Task: estimate the HSE result for MgSi2B2O8 [Pnma].
Answer: computed least direct gap 7.64 eV